With r2SCAN, we obtain for an O atom (bonded to 3 Ga; 2.89 Å from the defect) at an O vacancy (charge +2; the missing O was bonded to 3 Ga; nearest metals Ga at 2.1 Å, Ga at 2.4 Å, Ga at 2.5 Å, In at 3.2 Å and Ga at 3.3 Å) in amorphous indium-gallium oxide (1:2 In:Ga) (remark: not checked against measurements; a learned potential made the glass; without the cell's charged background, about 0.2 eV higher per unit of positive charge; with the core hole its sign may differ) an initial-state O 1s core-level binding energy shift relative to the O average in the defect-free film of 0.81 eV and an initial-state O 1s core-level binding energy shift relative to the same atom in the defect-free structure of 0.54 eV.
Calculations on an O atom (of a hydroxyl; neighbours Ga at 1.87 Å (which has 4 O), Ga at 1.91 Å (4 O); H at 0.988 Å; 0.99 Å from the defect) at two interstitial H from a split H2 (charge 0; as one H on metal and a hydroxyl; the metals nearest to either H are Ga at 1.6 Å, Ga at 2.4 Å, Ga at 2.5 Å, Zn at 2.8 Å and Ga at 3.0 Å) in amorphous gallium-zinc oxide (5:1 Ga:Zn) with r2SCAN (remark: not checked against measurements; a learned potential made the glass; with the core hole its sign may differ) yield an initial-state O 1s core-level binding energy shift relative to the O average in the defect-free film of 1.22 eV and an initial-state O 1s core-level binding energy shift relative to the same atom in the defect-free structure of 2.13 eV.
Calculations on an O atom (bonded to 3 Ga; 3.92 Å from the defect) at interstitial H (charge -1; as H on metal; nearest metals Ga at 1.6 Å, Ga at 2.1 Å, In at 2.9 Å, Ga at 3.0 Å and Ga at 3.0 Å) in amorphous indium-gallium oxide (1:5 In:Ga) with r2SCAN (remark: not checked against measurements; a learned potential made the glass; usually not the lowest form at this charge; without the cell's charged background, about 0.2 eV higher per unit of positive charge; with the core hole its sign may differ) yield an initial-state O 1s core-level binding energy shift relative to the O average in the defect-free film of -0.32 eV and an initial-state O 1s core-level binding energy shift relative to the same atom in the defect-free structure of -0.15 eV.
Calculations on an O atom (bonded to 3 In and 1 Ga; to 2 In and 1 Ga without the defect; 2.74 Å from the defect) at interstitial H (charge -1; as H on metal; nearest metals Ga at 1.6 Å, Ga at 2.9 Å, In at 3.0 Å, Zn at 3.5 Å and Ga at 3.5 Å) in amorphous mixed oxide of indium, gallium and zinc in the atomic proportions 3:2:1 with r2SCAN (remark: not checked against measurements; a learned potential made the glass; usually not the lowest form at this charge; without the cell's charged background, about 0.2 eV higher per unit of positive charge; with the core hole its sign may differ) yield an initial-state O 1s core-level binding energy shift relative to the O average in the defect-free film of -0.27 eV and an initial-state O 1s core-level binding energy shift relative to the same atom in the defect-free structure of 0.20 eV.
Calculations on an O atom (bonded to 1 In and 3 Zn; 3.74 Å from the defect) at an O vacancy holding one H (charge -1; as H on metal; the missing O was bonded to 1 In and 3 Zn; nearest metals Zn at 1.7 Å, Zn at 1.9 Å, In at 2.1 Å, Zn at 2.6 Å and Zn at 2.9 Å) in amorphous indium-zinc oxide (1:5 In:Zn) with r2SCAN (remark: not checked against measurements; a learned potential made the glass; it may ionize in a larger cell; metals trap two of the electrons, and in HSE06 such forms are almost never as stable as charge +1; without the cell's charged background, about 0.2 eV higher per unit of positive charge; with the core hole its sign may differ) yield an initial-state O 1s core-level binding energy shift relative to the O average in the defect-free film of -0.17 eV and an initial-state O 1s core-level binding energy shift relative to the same atom in the defect-free structure of -0.42 eV.
With r2SCAN, we obtain for an O atom (bonded to 2 Ga and 2 Zn; to 2 Ga and 1 Zn without the defect; 2.49 Å from the defect) at an O vacancy holding one H (charge -1; as H on metal; the missing O was bonded to 2 Ga and 1 Zn; nearest metals Zn at 1.7 Å, Ga at 1.9 Å, Zn at 2.5 Å, Zn at 3.0 Å and Ga at 3.1 Å) in amorphous gallium-zinc oxide (1:1 Ga:Zn) (remark: not checked against measurements; a learned potential made the glass; metals trap two of the electrons; includes a lasting rearrangement of the glass; without the cell's charged background, about 0.2 eV higher per unit of positive charge; with the core hole its sign may differ) an initial-state O 1s core-level binding energy shift relative to the O average in the defect-free film of 0.29 eV and an initial-state O 1s core-level binding energy shift relative to the same atom in the defect-free structure of 0.06 eV.
With r2SCAN, we obtain for an O atom (bonded to 2 In and 2 Zn; 3.76 Å from the defect) at an O vacancy (charge +2; the missing O was bonded to 1 In and 2 Zn; nearest metals Zn at 2.0 Å, Zn at 2.1 Å, In at 2.2 Å, Zn at 3.4 Å and Zn at 3.6 Å) in amorphous indium-zinc oxide (1:1 In:Zn) (remark: not checked against measurements; a learned potential made the glass; without the cell's charged background, about 0.2 eV higher per unit of positive charge; with the core hole its sign may differ) an initial-state O 1s core-level binding energy shift relative to the O average in the defect-free film of 0.32 eV and an initial-state O 1s core-level binding energy shift relative to the same atom in the defect-free structure of 0.22 eV.
Calculations on an O atom (bonded to 1 In, 1 Ga and 2 Zn; 1.61 Å from the defect) at interstitial H (charge +1; as a hydroxyl; nearest metals Zn at 2.3 Å, Zn at 2.4 Å, Ga at 2.4 Å, Ga at 2.5 Å and In at 3.0 Å) in amorphous mixed oxide of indium, gallium and zinc in the atomic proportions 2:3:1 with r2SCAN (remark: not checked against measurements; a learned potential made the glass; without the cell's charged background, about 0.2 eV higher per unit of positive charge; with the core hole its sign may differ) yield an initial-state O 1s core-level binding energy shift relative to the O average in the defect-free film of 0.17 eV and an initial-state O 1s core-level binding energy shift relative to the same atom in the defect-free structure of -0.02 eV.
With r2SCAN, we obtain for an O atom (bonded to 3 In; to 4 In without the defect; 1.37 Å from the defect) at interstitial H (charge -1; as a hydroxyl; nearest metals Zn at 2.4 Å, In at 2.6 Å, In at 2.6 Å, In at 2.7 Å and In at 2.9 Å) in amorphous indium-zinc oxide (5:1 In:Zn) (remark: not checked against measurements; a learned potential made the glass; metals trap two of the electrons, and in HSE06 such forms are almost never as stable as charge +1; includes a lasting rearrangement of the glass; without the cell's charged background, about 0.2 eV higher per unit of positive charge; with the core hole its sign may differ) an initial-state O 1s core-level binding energy shift relative to the O average in the defect-free film of -0.37 eV and an initial-state O 1s core-level binding energy shift relative to the same atom in the defect-free structure of -0.19 eV.
Calculations on an O atom (bonded to 2 In and 2 Zn; to 1 In and 2 Zn without the defect; 2.81 Å from the defect) at an O vacancy (charge +2; the missing O was bonded to 1 In and 3 Zn; nearest metals Zn at 2.3 Å, In at 2.4 Å, Zn at 2.8 Å, Zn at 2.9 Å and Zn at 3.0 Å) in amorphous In-Zn oxide (In:Zn = 1:2) with r2SCAN (remark: not checked against measurements; a learned potential made the glass; without the cell's charged background, about 0.2 eV higher per unit of positive charge; with the core hole its sign may differ) yield an initial-state O 1s core-level binding energy shift relative to the O average in the defect-free film of 0.52 eV and an initial-state O 1s core-level binding energy shift relative to the same atom in the defect-free structure of 0.74 eV.
With r2SCAN, we obtain for an O atom (bonded to 3 Ga; 3.51 Å from the defect) at interstitial H (charge -1; as a hydroxyl; nearest metals Zn at 2.5 Å, Zn at 2.5 Å, Ga at 2.6 Å, Ga at 2.6 Å and Ga at 2.9 Å) in amorphous mixed oxide of indium, gallium and zinc in the atomic proportions 1:2:1 (remark: not checked against measurements; a learned potential made the glass; metals trap two of the electrons, and in HSE06 such forms are almost never as stable as charge +1; includes a lasting rearrangement of the glass; without the cell's charged background, about 0.2 eV higher per unit of positive charge; with the core hole its sign may differ) an initial-state O 1s core-level binding energy shift relative to the O average in the defect-free film of 0.34 eV and an initial-state O 1s core-level binding energy shift relative to the same atom in the defect-free structure of 0.48 eV.
With r2SCAN, we obtain for an O atom (bonded to 1 In and 3 Ga; to 1 In and 2 Ga without the defect; 2.90 Å from the defect) at an O vacancy holding one H (charge -1; as H on metal; the missing O was bonded to 2 Ga; nearest metals Ga at 1.9 Å, Ga at 2.3 Å, Zn at 2.6 Å, Ga at 2.9 Å and Zn at 3.0 Å) in amorphous In-Ga-Zn oxide (In:Ga:Zn = 1:4:1) (remark: not checked against measurements; a learned potential made the glass; metals trap two of the electrons, and in HSE06 such forms are almost never as stable as charge +1; without the cell's charged background, about 0.2 eV higher per unit of positive charge; with the core hole its sign may differ) an initial-state O 1s core-level binding energy shift relative to the O average in the defect-free film of 0.09 eV and an initial-state O 1s core-level binding energy shift relative to the same atom in the defect-free structure of 0.03 eV.
Calculations on an O atom (bonded to 4 In; 3.39 Å from the defect) at an O vacancy (charge 0; the missing O was bonded to 3 In; nearest metals In at 1.7 Å, In at 1.9 Å, In at 2.0 Å, In at 3.6 Å and Zn at 3.7 Å) in amorphous In-Ga-Zn oxide (In:Ga:Zn = 3:1:1) with r2SCAN (remark: not checked against measurements; a learned potential made the glass; with the core hole its sign may differ) yield an initial-state O 1s core-level binding energy shift relative to the O average in the defect-free film of 0.16 eV and an initial-state O 1s core-level binding energy shift relative to the same atom in the defect-free structure of 0.08 eV.
With r2SCAN, we obtain for an O atom (bonded to 3 Ga; 2.83 Å from the defect) at an O vacancy holding one H (charge +1; as H on metal; the missing O was bonded to 3 Ga; nearest metals Ga at 1.9 Å, Ga at 1.9 Å, Ga at 2.2 Å, Ga at 3.2 Å and Ga at 3.4 Å) in Ga$_2$O$_3$ in the amorphous phase (remark: not checked against measurements; a learned potential made the glass; without the cell's charged background, about 0.2 eV higher per unit of positive charge; with the core hole its sign may differ) an initial-state O 1s core-level binding energy shift relative to the O average in the defect-free film of 0.16 eV and an initial-state O 1s core-level binding energy shift relative to the same atom in the defect-free structure of 0.13 eV.
Calculations on an O atom (bonded to 1 Ga and 3 Zn; 3.83 Å from the defect) at an O vacancy (charge 0; the missing O was bonded to 3 Ga; nearest metals Ga at 1.6 Å, Ga at 1.7 Å, Zn at 3.4 Å, Zn at 3.4 Å and Ga at 3.5 Å) in amorphous gallium-zinc oxide (2:1 Ga:Zn) with r2SCAN (remark: not checked against measurements; a learned potential made the glass; includes a lasting rearrangement of the glass; with the core hole its sign may differ) yield an initial-state O 1s core-level binding energy shift relative to the O average in the defect-free film of 0.44 eV and an initial-state O 1s core-level binding energy shift relative to the same atom in the defect-free structure of 0.10 eV.